bare Ru(0001) versus amorphous Si₃N₄ with 4.3 NH₂ and 4.3 NH per nm², initial uptake of tricarbonyl(2,3-dimethylbutadiene)ruthenium after the inhibitor acetic acid (100 Pa; a full layer wherever it stays), precursor at 10 Pa | transition-state theory on optB88-vdW//r2SCAN+rVV10 (no better than guessing on published processes) (remark: r2SCAN+rVV10 missed its lab check on sticking probabilities; first steps on ideal surfaces, not a film's selectivity; one patch of a glass that a learned potential made; the slab has a lower form; this approach missed its lab check on selectivity; uptake on Ru(0001) is rough; uptake on Si3N4 may be too low) | log10 of the uptake rate on Ru(0001) over that on Si3N4 (150 °C): -10.1 | log10 of the uptake rate on Ru(0001) over that on Si3N4 (250 °C): -8.0 | log10 of the uptake rate on Ru(0001) over that on Si3N4 (350 °C): -5.9